Calculated properties

formula & method & electronic permittivity & refractive index & birefringence & reflectance below the gap & electronic polarisability [Å³ per formula unit] \\
\hline
triple perovskite barium cobalt niobate & HSE06 & 4.59 & 2.14 & 0.021 & 0.132 & 26.8 \\